Ga$_2$AlInSe$_6$ in Cm by PBE → formation energy per atom -0.55 eV atom⁻¹
ScVHg in I4mm by PET-OMat-S (machine-learned potential) (remark: not the ground state) → formation energy per atom 0.11 eV atom⁻¹